DFT results

[rev-vdW-DF2] α-cristobalite SiO2(101) with 4.9 single silanols per nm², band of the antisymmetric deformation of CH3 bonded to N (8 modes per cell) at the reacting site after the step O-SiMe3* + SiH(NMe2)3 → O-SiH(NMe2)2* + SiMe3(NMe2) (earlier: SiMe3(NMe2) binds at O-H and loses NMe2 as HNMe2), 1.6 nm² cell (remark: such values missed their lab check in r2SCAN+rVV10; the product may have lower forms): mean harmonic wavenumber weighted by IR intensity = 1450 1/cm
[r2SCAN+rVV10] Si(001)-2×1 with all other surface sites capped by H, band of the symmetric Ge-H stretch of GeH3 bonded to Ge (one mode per cell) at the reacting site after the step Ge2H6(g) → Ge2H5* + H* (at the two atoms of one dimer (bare Si and bare Si)), A_cell = 2.4 nm² (remark: the product may have lower forms): harmonic frequency = 2126 1/cm, anharmonic wavenumber ν̃_anh (Morse approximation) = 2049 1/cm, ω_harm (D in place of H) = 1507 1/cm
[rev-vdW-DF2] clean Ir(111) surface, band of the symmetric Ru-C stretch of CH bonded to two C and Ru (one mode per cell) at the reacting site after the step Ru(EtCp)2 → C14H17Ru* + H* (Ru(EtCp)2 dissociates at a C-H bond of an ethyl's CH3), A_cell = 1.0 nm² (remark: such values missed their lab check in r2SCAN+rVV10; the product may have lower forms): harmonic frequency = 348 1/cm
[RPBE at r2SCAN's lattice] cubic yttrium sesquioxide, interstitial hydrogen atom adjacent to fluorine at the oxygen position, charge 0, C1 symmetry, local vibrational mode: the 3rd highest of 3: harmonic wavenumber for a supercell of 80 lattice sites with single-k-point sampling = 947 1/cm
[HSE06 at r2SCAN's lattice] C (space group Fd-3m), interstitial C, charge +1, D2 but nearly D2d symmetry, local vibrational mode: the highest of 2, mainly a stretch of C-C: harmonic vibrational frequency = 1918 1/cm
[DFT-r2SCAN] wurtzite gallium mononitride, interstitial beryllium atom adjacent to boron at the gallium position, charge +2, Cs symmetry, local vibrational mode: the 13th highest of 13, mostly of atoms other than the defect's B and Be, in a phonon gap (remark: its lab check passed, but had no case like this): harmonic vibrational frequency = 351 1/cm, harmonic vibrational frequency with the defect's ¹¹B replaced by ¹⁰B = 352 1/cm
[DFT-r2SCAN] hexagonal La2O3 (space group P-3m1), Si on La's site next to interstitial H, charge 0, Cs symmetry, local vibrational mode: the 7th highest of 7, shared by the defect's H and Si (remark: its lab check passed, but had no case like this): harmonic vibrational frequency = 764 1/cm, harmonic frequency with the defect's ²⁸Si replaced by ³⁰Si = 756 1/cm
[DFT-PBEsol] hydroxylated monoclinic HfO₂(001) slab carrying 7.6 bridging OH groups per square nanometer, band of the O-H stretch of hydrogen-bonded OH bonded to two Hf (the lower in wavenumber of 2 such; one mode per cell) at the reacting site after the step O-H* + O-HfCl3* → (O)2HfCl2* + HCl (earlier: HfCl4 binds at O-H and loses Cl as HCl; one surface proton had also moved), A_cell = 1.1 nm² (remark: such values missed their lab check in r2SCAN+rVV10; the product may have lower forms): harmonic frequency = 2588 1/cm
[DFT-PBEsol] clean Rh(111) surface, band of the antisymmetric C-H stretch of CH3 bonded to Al and Rh (2 modes per cell) at the reacting site before the step Cl* + AlMe2* → AlMe2Cl (earlier: AlMe2Cl monomer dissociates at its bond to Cl), A_cell = 1.0 nm² (remark: such values missed their lab check in r2SCAN+rVV10): mean harmonic wavenumber weighted by IR intensity = 2929 1/cm
[rev-vdW-DF2] β-phase Si₃N₄ (0001) surface with areal densities of 6.0 NH₂/nm² and 6.0 NH/nm², band of the symmetric N-C stretch of CH3 bonded to N (2 modes per cell) at the reacting site after the step N-H* + HfCp(NMe2)3 → N-Hf(C5H5)(NMe2)2* + HNMe2, A_cell = 1.5 nm² (remark: such values missed their lab check in r2SCAN+rVV10; the product may have lower forms): mean harmonic wavenumber weighted by IR intensity = 944 1/cm
[HSE06 at r2SCAN's lattice] zinc-blende indium monophosphide (space group F-43m, no. 216), oxygen at the phosphorus position adjacent to nitrogen at the phosphorus position, charge -1, C1 but nearly Cs symmetry, local vibrational mode: the highest of 5, mainly a stretch of In-N: harmonic wavenumber for a supercell of 64 lattice sites with single-k-point sampling = 496 1/cm
[r2SCAN+rVV10] amorphous InGaZnO₄ with 6.9 OH/nm², band of the skeletal bend at Si bonded to four O (mixed with the skeletal bend at O bonded to C and Si; rock of CH3 bonded to C; the higher in wavenumber of 2 such; one mode per cell) at the reacting site after the step O-H* + Si(OEt)4 → O-Si(OEt)3* + EtOH, A_cell = 1.2 nm² (remark: such values missed their lab check in r2SCAN+rVV10; one small patch, and a learned potential made the glass; the product may have lower forms): harmonic frequency = 493 1/cm, ω_harm (D in place of H) = 456 1/cm
[PBEsol at r2SCAN's lattice] zinc-blende gallium monoarsenide, nitrogen at the arsenic position adjacent to a gallium-on-arsenic antisite defect, charge -1, Cs symmetry, local vibrational mode: the 3rd highest of 3 (remark: the cell may be too small): harmonic wavenumber for a supercell of 64 lattice sites with single-k-point sampling = 422 1/cm
[DFT-PBEsol] hydroxylated α-Al₂O₃(0001) with a bridging OH density of 15.3 nm⁻², band of the bend of OH bonded to two Al and Ru (the lower in wavenumber of 2 such; one mode per cell) at the reacting site after the step Ru(chd)(CO)3 → Ru(chd)(CO)2* + CO (chd = 1,3-cyclohexadiene), A_cell = 1.4 nm² (remark: such values missed their lab check in r2SCAN+rVV10; the product may have lower forms): harmonic frequency = 825 1/cm
[DFT-PBEsol] clean Ru(0001) surface, band of the O-C stretch of CH3 bonded to O (one mode per cell) at the reacting site before the step OMe* + H* → MeOH (earlier: MeOH dissociates at a bond to H), A_cell = 1.0 nm² (remark: such values missed their lab check in r2SCAN+rVV10): harmonic frequency = 1008 1/cm
[r2SCAN+rVV10] hydroxylated monoclinic ZrO₂(001) slab carrying 7.5 bridging OH groups per square nanometer, loss peak (mostly the O-H stretch of hydrogen-bonded OH bonded to two Zr) in the infrared difference spectrum (after less before, reacting groups only, field normal to the surface, 20 cm-1 line width) of the step O-H* + HfCl4 → O-HfCl3* + HCl, A_cell = 1.1 nm² (remark: such values missed their lab check in r2SCAN+rVV10; the product may have lower forms): harmonic frequency = 3542 1/cm